LDA (VWN) gives Al2GaP2As (I-4m2, #119) a calculated band gap of 1.41 eV. HSE06 gives ZrTiMnPd (P4mm) a calculated band gap of 0.00 eV.